Simulation summary

According to PBEsol, tetragonal Mg-Nb-Ga compound MgNbGa2 [P4/mmm] has a volume of 16.2 Å³/atom.
According to r²SCAN+SOC, tetragonal Sr-Mg-Ta-Pt compound SrMgTaPt2 [I-4m2] has a volume of 21.5 Å³/atom.